First-principles data

compound	case	method	remark	result
chlorine-passivated Si₀.₅Ge₀.₅(100)-2×1 surface with a single Cl bonded to every dimer atom	etch step (*Ge)(*Si)GeCl2 + HCl(g) → (*Si)GeCl3 + *GeH (HCl breaking the Ge-Ge back bond; once the site has reacted with 1 Cl2), at the Ge that starts bonded to Cl at 2.18, Cl at 2.27, Si at 2.44 and Ge at 2.52 Å, whose 2.52 Å bond breaks, 1.22 nm² cell	transition-state theory on rev-vdW-DF2//r²SCAN+rVV10	r2SCAN+rVV10 missed its lab check on barriers; includes the strain of a crowded layer; one random arrangement of the alloy	log10 of the rate of crossing the barrier in s⁻¹ (from the gas at 1 Torr, per free site, 25 °C) -16.3; log10 of the rate of crossing the barrier in s⁻¹ (from the gas at 1 Torr, per free site, 250 °C) -7.8; log10 of the rate of crossing the barrier in s⁻¹ (from the gas at 1 Torr, per free site, 600 °C) -3.1; log10 of the rate constant of crossing the barrier in s⁻¹ (from the adsorbed state, 25 °C) -9.7
amorphous SiO2 with 4.1 OH per nm²	etch step (*O)Si(OH)3 + H2O(g) → *OH + Si(OH)4(g) (H2O breaking the last Si-O back bond, with a neighbouring group of the surface as the proton's relay; once the site has reacted with 2 H2O), at the Si that starts bonded to O at 1.61, O at 1.61, O at 1.63 and O at 1.65 Å, whose 1.63 Å bond breaks, 1.45 nm² cell	transition-state theory on rev-vdW-DF2//r²SCAN+rVV10	r2SCAN+rVV10 missed its lab check on barriers; one patch of a glass that a learned potential made; one site of one small amorphous model; the products lie above the transition state; the surface is metastable, as it has a lower form	log10 of the rate of crossing the barrier in s⁻¹ (from the gas at 1 Torr, per free site, 25 °C) -10.1; log10 of the rate of crossing the barrier in s⁻¹ (from the gas at 1 Torr, per free site, 250 °C) -5.6; log10 of the rate of crossing the barrier in s⁻¹ (from the gas at 1 Torr, per free site, 600 °C) -3.2; log10 of the rate constant of crossing the barrier in s⁻¹ (from the adsorbed state, 25 °C) -9.9; log10 of the rate constant of crossing the barrier in s⁻¹ (from the adsorbed state, 250 °C) -1.1; log10 of the rate constant of crossing the barrier in s⁻¹ (from the adsorbed state, 600 °C) 3.5
β-Si₃N₄(0001) surface with 6.0 NH₂ groups and 6.0 NH groups per nm²	etch step (*N)2(*NH)Si(SH) + HF(g) → (*N)2(*NH)SiF + H2S(g) (HF replacing SH), cell area 1.50 nm²	transition-state theory on rev-vdW-DF2//r²SCAN+rVV10	r2SCAN+rVV10 missed its lab check on barriers	log10 of the rate of crossing the barrier in s⁻¹ (from the gas at 1 Torr, per free site, 25 °C) -18.8; log10 of the rate of crossing the barrier in s⁻¹ (from the gas at 1 Torr, per free site, 250 °C) -9.7; log10 of the rate of crossing the barrier in s⁻¹ (from the gas at 1 Torr, per free site, 600 °C) -4.7; log10 of the rate constant of crossing the barrier in s⁻¹ (from the adsorbed state, 25 °C) -16.3; log10 of the rate constant of crossing the barrier in s⁻¹ (from the adsorbed state, 250 °C) -4.1; log10 of the rate constant of crossing the barrier in s⁻¹ (from the adsorbed state, 600 °C) 2.3
Si(111) with a single hydrogen atom chemisorbed on each first-layer silicon atom	etch step (*Si)GeH2Cl + HF(g) → *SiH + GeH2ClF(g) (HF breaking the last Ge-Si back bond), cell area 1.15 nm²	transition-state theory on HSE06-D3(BJ)//r²SCAN+rVV10	r2SCAN+rVV10 missed its lab check on barriers	log10 of the rate of crossing the barrier in s⁻¹ (from the gas at 1 Torr, per free site, 25 °C) -28.0; log10 of the rate of crossing the barrier in s⁻¹ (from the gas at 1 Torr, per free site, 250 °C) -14.7; log10 of the rate of crossing the barrier in s⁻¹ (from the gas at 1 Torr, per free site, 600 °C) -7.6; log10 of the rate constant of crossing the barrier in s⁻¹ (from the adsorbed state, 25 °C) -23.0; log10 of the rate constant of crossing the barrier in s⁻¹ (from the adsorbed state, 250 °C) -8.0; log10 of the rate constant of crossing the barrier in s⁻¹ (from the adsorbed state, 600 °C) -0.1
unpassivated, adsorbate-free Ge(001) surface, 2×1	reaction H2O(g) → OH* + H* (dissociative adsorption) at the two atoms of one dimer (bare Ge and bare Ge), 2.56 nm² supercell	transition-state theory on r²SCAN+rVV10	this method missed its lab check on barriers	log10 of the rate of crossing the barrier in s⁻¹ (from the gas at 1 Torr, per free site, 300 °C) 1.4; log10 of the rate of crossing the barrier in s⁻¹ (from the gas at 1 Torr, per free site, 400 °C) 1.5; log10 of the rate of crossing the barrier in s⁻¹ (from the gas at 1 Torr, per free site, 500 °C) 1.6; log10 of the rate constant of crossing the barrier in s⁻¹ (from the adsorbed state, 300 °C) 6.4; log10 of the rate constant of crossing the barrier in s⁻¹ (from the adsorbed state, 400 °C) 7.2; log10 of the rate constant of crossing the barrier in s⁻¹ (from the adsorbed state, 500 °C) 7.9
α-AlF3(01-12) at its sixfold site	ligand transfer F* + BCl3 → Cl* + BFCl2, which hands Cl to a top Al atom (originally bonded to 6 F; already with 2 Cl in place of as many F), 1.92 nm² cell	transition-state theory on ωB97M-V//r²SCAN+rVV10	r2SCAN+rVV10 missed its lab check on barriers; a higher saddle may lie on the way; the barrier may be largely the molecule's release from another site; the products lie above the transition state	log10 of the rate of crossing the barrier in s⁻¹ (from the gas at 1 Torr, per free site, 250 °C) -15.5; log10 of the rate of crossing the barrier in s⁻¹ (from the gas at 1 Torr, per free site, 350 °C) -12.7; log10 of the rate constant of crossing the barrier in s⁻¹ (from the adsorbed state, 150 °C) -19.7; log10 of the rate constant of crossing the barrier in s⁻¹ (from the adsorbed state, 250 °C) -13.3; log10 of the rate constant of crossing the barrier in s⁻¹ (from the adsorbed state, 350 °C) -9.0
clean a-InGaZnO₄ surface	etch step CF3I(g) → CF3 (on 1 O) + I (on 2 Zn) (CF3I breaking its C-I bond), cell area 1.16 nm²	transition-state theory on r²SCAN+rVV10	not checked against measurements; one patch of a glass that a learned potential made	log10 of the rate of crossing the barrier in s⁻¹ (from the gas at 1 Torr, per free site, 250 °C) -4.7; log10 of the rate of crossing the barrier in s⁻¹ (from the gas at 1 Torr, per free site, 600 °C) -2.1; log10 of the rate constant of crossing the barrier in s⁻¹ (from the adsorbed state, 25 °C) -14.8; log10 of the rate constant of crossing the barrier in s⁻¹ (from the adsorbed state, 250 °C) -3.0; log10 of the rate constant of crossing the barrier in s⁻¹ (from the adsorbed state, 600 °C) 3.3
bare α-Al2O3(0001)	etch step *Al + *OH + HBr(g) → *Al-Br + H2O(g) (HBr turning OH into H2O; once the site has reacted with 1 HBr), 1.37 nm² cell	transition-state theory on r²SCAN+rVV10	not checked against measurements; the barrier may be largely the molecule's release from another site; the products lie above the transition state	log10 of the rate of crossing the barrier in s⁻¹ (from the gas at 1 Torr, per free site, 600 °C) 3.9; log10 of the rate constant of crossing the barrier in s⁻¹ (from the adsorbed state, 25 °C) 1.3; log10 of the rate constant of crossing the barrier in s⁻¹ (from the adsorbed state, 250 °C) 6.2; log10 of the rate constant of crossing the barrier in s⁻¹ (from the adsorbed state, 600 °C) 8.8
amorphous HfO₂ film surface carrying 6.7 fluorine atoms per nm²	ligand transfer F* + Zn(CH3)2 → CH3* + ZnF(CH3), which hands CH3 to a top Hf atom (originally bonded to 5 F and 1 O), 1.19 nm² supercell	transition-state theory on HSE06-D3(BJ)//r²SCAN+rVV10	r2SCAN+rVV10 missed its lab check on barriers; a higher saddle may lie on the way; a lower path may exist; one patch of a glass that a learned potential made; the barrier may be largely the molecule's release from another site; the products lie above the transition state; the surface is metastable, as it has a lower form	log10 of the rate of crossing the barrier in s⁻¹ (from the gas at 1 Torr, per free site, 150 °C) -3.4; log10 of the rate of crossing the barrier in s⁻¹ (from the gas at 1 Torr, per free site, 250 °C) -2.5; log10 of the rate of crossing the barrier in s⁻¹ (from the gas at 1 Torr, per free site, 350 °C) -1.8; log10 of the rate constant of crossing the barrier in s⁻¹ (from the adsorbed state, 150 °C) -3.0; log10 of the rate constant of crossing the barrier in s⁻¹ (from the adsorbed state, 250 °C) 0.1; log10 of the rate constant of crossing the barrier in s⁻¹ (from the adsorbed state, 350 °C) 2.2
clean tetragonal SrTiO₃(001) with SrO as the outermost layer	etch step CH3Cl(g) → CH3 (on 1 O and 1 Sr) + Cl (on 2 Sr) (CH3Cl breaking its C-Cl bond), 1.21 nm² supercell	transition-state theory on ωB97M-V//r²SCAN+rVV10	not checked against measurements	log10 of the rate of crossing the barrier in s⁻¹ (from the gas at 1 Torr, per free site, 25 °C) -14.0; log10 of the rate of crossing the barrier in s⁻¹ (from the gas at 1 Torr, per free site, 250 °C) -7.1; log10 of the rate of crossing the barrier in s⁻¹ (from the gas at 1 Torr, per free site, 600 °C) -3.2; log10 of the rate constant of crossing the barrier in s⁻¹ (from the adsorbed state, 25 °C) -10.6; log10 of the rate constant of crossing the barrier in s⁻¹ (from the adsorbed state, 250 °C) -0.8; log10 of the rate constant of crossing the barrier in s⁻¹ (from the adsorbed state, 600 °C) 4.4
otherwise H-saturated 4H-SiC(112̄0)	reaction SiF4(g) → SiF3* + F* (dissociative adsorption; SiF3 goes to the C atom and F to the Si atom) at two bonded surface atoms (bare Si and bare C), 1.07 nm² supercell	transition-state theory on RPBE//r²SCAN+rVV10	r2SCAN+rVV10 missed its lab check on barriers	log10 of the rate of crossing the barrier in s⁻¹ (from the gas at 1 Torr, per free site, 1100 °C) -0.3; log10 of the rate of crossing the barrier in s⁻¹ (from the gas at 1 Torr, per free site, 1350 °C) 0.2; log10 of the rate of crossing the barrier in s⁻¹ (from the gas at 1 Torr, per free site, 1600 °C) 0.5